First-principles data

wurtzite AlN, vacancy–Y defect pair (V_Al–Y_Al), charge -1, spin 1, about Cs symmetry, nucleus: N with 2 Al at 1.78 to 1.79 Å and 1 Y at 2.10 Å, 3.16 Å from the atom with the most spin
functional: r2SCAN on HSE06 geometries
remark: in a test radical the isotropic part was over 25% off the all-electron value
isotropic ¹⁴N hyperfine coupling a: 14.3 MHz
axial ¹⁴N hyperfine coupling b (A∥ = a + 2b): 6.15 MHz